Calculated properties

- amorphous SiO2 with 4.1 OH per nm², band of the symmetric C-H stretch of CH3 bonded to C (mixed with the antisymmetric C-H stretch of CH2 bonded to C and N; the higher in wavenumber of 2 such; one mode per cell) at the reacting site before the step (O)2Hf(NEtMe)2* + H2O → (O)2Hf(NEtMe)(OH)* + HNEtMe (earlier: Hf(NEtMe)4 binds at O-H and loses NEtMe as HNEtMe, then the grafted group loses NEtMe as HNEtMe to another O-H), 1.5 nm² cell: r²SCAN+rVV10 (remark: such values missed their lab check in r2SCAN+rVV10; one small patch, and a learned potential made the glass) harm. freq. 3023 1/cm, anharmonic frequency (Morse estimate) 2893 1/cm, harmonic vibrational frequency upon H-to-D isotopic substitution 2171 1/cm